First-principles data

| compound | symmetry | system | functional | remark | result |
|---|---|---|---|---|---|
| wurtzite AlN alloyed with Zn and Mo at 6.25% and 2.08% of the cation sites, respectively | - | stress-free, one quasi-random Al44Zn3MoN48 cell | r²SCAN+rVV10 | this method missed its lab check | k_t² 6.9 % |
| InGaZnO4 quenched into the amorphous state at 270 K ps⁻¹ | - | O atom (bonded to 2 In and 2 Zn at 1.99 to 2.09 Å), defect-free, quenched sample 3 | r2SCAN | such values missed their lab check; a learned potential made the glass | ¹⁷O quadrupolar coupling constant C_Q -2.33 MHz; quadrupolar asymmetry parameter ηQ 0.65 |
| Ru | P63/mmc | randomly placed interstitial B atoms, 3.1 per 100 lattice sites | PBEsol | - | root-mean-square displacement of atoms from their ideal lattice positions 0.06 Å; largest principal strain against the perfect crystal at equal volume (in any cell, uncertain by up to 2 points) 0.1 %; average interstitial–Ru coordination number 6 |
| low-density amorphous SiO2 | - | one Ar atom, at one cell's lowest site, centred 3.39 Å from the nearest atom of the undisturbed glass, closest contact Ar to O 3.40 Å | r²SCAN on r²SCAN+rVV10 geometries | not checked against measurements; the glass is a bond-switching model | incorporation energy E_inc (free-gas reference, negative means bound) -0.08 eV |
| amorphous TiO2 with 4.1 OH/nm² | - | reaction C2H5O* → C2H4 + O* + H* at a full inhibitor layer of ethanol (bound by EtOH + OH* → C2H5O* + H2O; 4.1 per nm²), 1.46 nm² cell | r²SCAN+rVV10 | this method missed its lab check on layers' densities and losses; one patch of a glass that a learned potential made | activation energy 1.59 eV; reaction energy with products adsorbed 0.30 eV; ΔEr (gaseous product desorbed) 0.77 eV; product desorption energy 0.47 eV |
| gas-phase reaction AlH2(CH3) → Al(CH3) + H2 | - | - | r²SCAN-D4//PBE0-D3(BJ) | the same calculation in ωB97M-V missed its lab check | heat of reaction, ΔH, at 298 K 129.2 kJ/mol |
| aqueous cleavage of the Si-O bond of Si(OH)2-O in the ring Si(OH)2O(Si(OH)2O)2 (a cluster model of strained SiO2) by H3PO4 | - | 3 further explicit waters, etchant at 1 mol/L, associative path | r²SCAN-D4/SMD//B3LYP-D4 | this method missed its lab check; the change with temperature is unreliable | base-10 logarithm of the per-bond Eyring rate in s⁻¹ at 80 °C and an etchant concentration of 1 mol L⁻¹ 1.4; base-10 logarithm of the per-bond Eyring rate in s⁻¹ at 160 °C and an etchant concentration of 1 mol L⁻¹ 1.2 |
| fluorinated monoclinic HfO2(001), with 7.6 bridging F per nm² | - | recoil ejection of HfF from the surface, kick along the outward normal to the group HfF as a whole with ligands that it shared with its neighbours, which has 4 Hf-O, 1 Hf-F and 1 F-Hf bonds to the surface and whose Hf lies 1.13 Å below the highest atom, 1.06 nm² cell at 0 K, one trajectory after a recoil of 14.26 eV | r²SCAN molecular dynamics | may be off, as the trajectory didn't conserve energy well | attractive force drawing HfF back to the surface after 184.87 fs 2.12 eV/Å; attractive force drawing HfF back to the surface after 247.78 fs -0.35 eV/Å |
| adsorbed MoO2Cl2 on the Mo–Si-terminated t-MoSi2(110) surface (t = tetragonal) | - | - | r²SCAN+rVV10//rev-vdW-DF2 | the same calculation in rev-vdW-DF2 missed its lab check | adsorption energy E_ads (negative = bound) -3.93 eV; formation energy taking Mo(s), HCl(g), H2O(g) and H2(g) as the reference states -4.25 eV |
| V_Ga + 3H complex near the amorphous Al2O3/amorphous InGaZnO4 interface | - | 0.4 Å into the amorphous InGaZnO4 from interface 1 | r2SCAN | one site in one model; includes a wider rearrangement of the stack; not checked against measurements | energy gained by binding 3 separate interstitial H atoms from 4.7 Å into a-InGaZnO4 (positive if bound), EF at the top of the a-InGaZnO4 valence band -0.98 eV; binding energy of 3 H atoms relative to separate interstitials 4.7 Å into amorphous InGaZnO4 (positive if bound), Fermi level in the middle of the amorphous InGaZnO4 band gap 0.40 eV; E_bind (>0 if bound) with respect to 3 separate H_i at 4.7 Å inside a-InGaZnO4, EF at the a-InGaZnO4 conduction-band minimum 1.60 eV |
| SiH2Br2* → SiHBr2* + H* on the Si-terminated tetragonal WSi2(112) surface | - | - | RPBE//rev-vdW-DF2 | - | transition-state energy referenced to the vapour-phase reactant 0.87 eV |
| HfAl | Cmcm | hafnium atoms randomly occupying aluminum lattice sites, 6.2 per 100 lattice sites, or 12% of the Al sites | r²SCAN on PBEsol geometries | - | approximate relative contribution of hafnium to the PDOS at EF 95 %; approximate relative contribution of aluminum to the PDOS at EF 5 % |
| gaseous Ag(allyl) | - | name: (allyl)silver | PBE0-D3(BJ)//ωB97X-D3(BJ) | not checked against measurements | vertical ionization energy 7.45 eV; adiabatic ionization potential 7.06 eV; E(neutral) − E(anion) with both at the neutral equilibrium geometry 0.69 eV; EA_adiab 0.81 eV; first VDE of the corresponding monoanion 0.81 eV |
| (2×2) phase of fcc-site O on Ir(111) at 1/4 ML coverage | - | C atom (in C4H10AlO; bonded to 3 H and Al) of reacted AlMe2(OiPr) (split into C4H10AlO (on Ir and O) and CH3 (on O)), coverage 0.98 per nm² | PBEsol ΔSCF on r²SCAN+rVV10 geometries | not checked against measurements; other products may be lower | binding-energy shift of the C 1s photoelectron peak, vacuum-referenced by adding the adsorbate-free surface's work function, relative to C attached to 3 H and one Al in gas-phase Me2AlOiPr -0.79 eV |
| Hf adsorbed on free-standing single-layer h-BN | - | - | HSE06 | such sites, shapes and spins missed their lab check | total spin magnetization for charge state +2 2 μ_B; d(Hf–N) to the nearest neighbour at q = +2 2.31 Å; Bader charge on Hf (q = +2) 1.51 e; total spin magnetization for charge state +1 3 μ_B; d(Hf–N) to the nearest neighbour at q = +1 2.44 Å; Bader charge on Hf (q = +1) 0.98 e |
| HfSi | Pnma | vacancies created by randomly removing Hf atoms, 6.2 per 100 lattice sites, or 12% of the Hf sites | r²SCAN on PBEsol geometries | - | approximate relative contribution of hafnium to the PDOS at EF 86 %; approximate relative contribution of silicon to the PDOS at EF 14 % |
| non-crystalline In–Ga–Zn oxide with [In]:[Ga]:[Zn] = 10:1:1 | - | In atom (bonded to 5 O; 3.53 Å from the defect) at an O vacancy (charge 0; the missing O was bonded to 3 In; nearest metals In at 1.5 Å, In at 1.9 Å, In at 2.6 Å, In at 3.0 Å and In at 3.5 Å) | r2SCAN | such values missed their lab check, which had only other elements; a learned potential made the glass | ¹¹⁵In NMR quadrupolar coupling parameter C_Q -268 MHz; quadrupolar asymmetry parameter ηQ 0.25 |
| 4H-SiC | - | B dopant on a Si site neighboring interstitial H, 4H polytype, charge -1, spin 1/2, on the hexagonal site of Si, about C3v symmetry, nucleus: Si with 4 C at 1.88 to 1.89 Å, 4.77 Å from the atom with the most spin, mean of 3 alike | r²SCAN on HSE06 geometries | - | integrated spin magnetization in the atom's Voronoi volume 0.002 electrons |
| A-La2O3 | - | interstitial Ag | HSE06 | a further charge may be stable; a lower state may be missing; this method missed its lab check | maximum stable charge state 3 e; lowest stable charge state -1 e |
| Al(CH3)BrCl on Al-terminated Al3Ta(110) | - | - | rev-vdW-DF2 | - | ZPE change on adsorption 0 eV; net charge of the adsorbed species by Bader analysis -0.88 e; ΔΦ upon adsorption (1 adsorbate per 1.4 nm²) 0.34 eV; highest harmonic vibrational frequency of the adsorbate 3001 cm^-1 |
| α-Al2O3(0001) slab with a fluorinated surface holding 15.3 F per nm² | - | reaction AlH3* → Al vacancy + AlH3(g) at a top Al atom (originally bonded to 3 O and 3 F), 1.37 nm² cell | RPBE//r²SCAN+rVV10 | not checked against measurements | energy required for desorption of the etch product 2.15 eV |
| W(CO)6 on O-precovered Mo(110) (half monolayer, threefold hollows, 2×1 periodicity) | - | coverage 0.89 per nm², intact | r²SCAN+rVV10 | not checked against measurements; at best metastable, as a reacted form is lower in r2SCAN+rVV10 | adsorption energy (negative if bound) -0.92 eV |
| cleavage of the Si–C bond in Si(OH)3-CH2SiH3 (model cluster for SiC or SiCO) by aqueous HF2⁻ | - | 2 further explicit waters, etchant at 1 mol/L, an alternative to the lowest path found, dissociative path | ωB97M-V/SMD//B3LYP-D4 | this method missed its lab check | effective activation Gibbs energy at 25 °C (maximum rise above the lowest preceding minimum, reactants included) 176.0 kJ/mol |
| gaseous MnBr(CO)⁺ | - | sextet, cation of: bromo(carbonyl)manganese | ωB97X-D3(BJ) | - | Mn-Br internuclear distance 2.244 Å; Mn-C internuclear distance 2.252 Å; θ_Br-Mn-C 179 ° |
| gaseous Si(OEt)2 | - | name: diethoxosilicon | B2GP-PLYP-D3(BJ)//ωB97X-D3(BJ) | not checked against measurements; more diffuse functions might bind the anion more; the ion is at best metastable | EA_adiab -0.27 eV; first VDE of the corresponding monoanion 0.07 eV |
| YMo6Se8 | R-3 | r2SCAN structure | PBEsol | - | ρλ along the a axis at constant λ 103 ×10⁻¹⁶ Ω m²; c-axis ρ₀λ figure of merit in the constant-mean-free-path approximation 25.5 ×10⁻¹⁶ Ω m²; resistivity scaling figure of merit ρλ (constant-λ approximation, from orientation-averaged σ) 51.2 ×10⁻¹⁶ Ω m² |
| gas-phase reaction TaF5 + H2 → TaHF4 + HF | - | - | ωB97M(2)//PBE0-D3(BJ) | not checked against measurements; the saddle lies below the separated products | apparent enthalpy barrier of the single step at 298 K, relative to infinitely separated reactants 148.9 kJ/mol |
| bare TiN(100) | - | inhibitor layer of ethanethiol (bound by EtSH → C2H5S* + ½ H2), 1.78 nm² cell, 0.6 molecules per nm² | r²SCAN+rVV10 | - | mean S-Ti bond length to the surface 2.65 Å; mean fragment charge (Bader) for the largest adsorbed piece of a molecule -0.62 e; dipole moment change per cell with respect to the uninhibited surface (positive end outward = positive) -0.27 e Å |
| LaAu2 | P6/mmm | r2SCAN structure | PBEsol | the lattice has imaginary phonons at 295 K in one or more functionals | ρλ along the a axis at constant λ 10.8 ×10⁻¹⁶ Ω m²; c-axis ρ₀λ figure of merit in the constant-mean-free-path approximation 16.5 ×10⁻¹⁶ Ω m²; resistivity scaling figure of merit ρλ (constant-λ approximation, from orientation-averaged σ) 12.2 ×10⁻¹⁶ Ω m² |
| aqueous conversion of [Mn(CH2N5)(H2O)5]⁺ (octahedral, sextet, ligand bound by 1 ring N) to [Mn(CH2N5)(H2O)4]⁺ (trigonal bipyramidal, sextet, ligand bound by 1 ring N) | - | balanced by liquid water; ligand, in any protonation state: 5-aminotetrazolate | ωB97M-V/SMD//B3LYP-D4 with no outer waters | not checked against measurements | standard Gibbs energy difference (products − reactants) at 25 °C 15.5 kJ/mol |
| gas-phase reaction ZrI4 + NH3 → ZrI3(NH2) + HI | - | - | ωB97M(2)//PBE0-D3(BJ) | not checked against measurements; the barrier from the reactants' complex may be much higher | apparent enthalpy barrier of the single step at 298 K, relative to infinitely separated reactants 83.9 kJ/mol |
| Pt4 cluster on Co(0001) | - | unreacted with the surface | RPBE | the same calculation in r2SCAN+rVV10 missed its lab check; a larger cell may hold a lower, longer shape | energy of the heaped or upright form less the flat-lying form 1.05 eV |